First-principles data

amorphous In-Ga-Zn-O (In:Ga:Zn = 4:2:3), In atom (neighbours O at 2.06, 2.06 and 2.11 Å; H at 1.73 Å; nearest metal Zn at 3.17 Å; 1.73 Å from the defect) at an O vacancy holding two H (charge 0; as two H on metals; the missing O was bonded to 4 In; nearest metals In at 2.1 Å, In at 2.2 Å, In at 2.6 Å, In at 2.6 Å and In at 3.3 Å) by DFT-r2SCAN (remark: not checked against measurements; a learned potential made the glass; with the core hole its sign may differ) -> initial-state ΔBE(In 1s) vs. the In mean in the defect-free film 0.18 eV, In 1s BE shift (initial state only, same atom, defective minus pristine) 0.43 eV
amorphous InGaZnO4, In atom (bonded to 5 O; 3.47 Å from the defect) at interstitial H (charge -1; as H on metal; nearest metals Zn at 1.6 Å, Zn at 1.7 Å, Zn at 3.0 Å, Ga at 3.1 Å and Zn at 3.2 Å) by DFT-r2SCAN (remark: not checked against measurements; a learned potential made the glass; usually not the lowest form at this charge; without the cell's charged background, about 0.2 eV higher per unit of positive charge; with the core hole its sign may differ) -> initial-state ΔBE(In 1s) vs. the In mean in the defect-free film -0.29 eV, In 1s BE shift (initial state only, same atom, defective minus pristine) -0.13 eV
amorphous In-Ga-Zn-O (In:Ga:Zn = 3:1:2), In atom (neighbours O at 2.06, 2.08, 2.08, 2.19 and 2.52 Å; nearest metal In at 3.01 Å; 2.3 Å from the defect) at an O vacancy (charge +2; the missing O was bonded to 1 In and 3 Zn; nearest metals Zn at 2.2 Å, In at 2.3 Å, Zn at 2.5 Å, Zn at 2.5 Å and Zn at 3.4 Å) by DFT-r2SCAN (remark: not checked against measurements; a learned potential made the glass; without the cell's charged background, about 0.2 eV higher per unit of positive charge; with the core hole its sign may differ) -> initial-state ΔBE(In 1s) vs. the In mean in the defect-free film 0.80 eV, In 1s BE shift (initial state only, same atom, defective minus pristine) 0.80 eV
amorphous In-Ga-O with In:Ga = 3:1, In atom (bonded to 5 O; 2.50 Å from the defect) at interstitial H (charge +1; as a hydroxyl; nearest metals In at 2.5 Å, In at 2.7 Å, In at 2.7 Å, Ga at 2.8 Å and Ga at 2.9 Å) by DFT-r2SCAN (remark: not checked against measurements; a learned potential made the glass; includes a lasting rearrangement of the glass; without the cell's charged background, about 0.2 eV higher per unit of positive charge; with the core hole its sign may differ) -> initial-state ΔBE(In 1s) vs. the In mean in the defect-free film 0.21 eV, In 1s BE shift (initial state only, same atom, defective minus pristine) 0.22 eV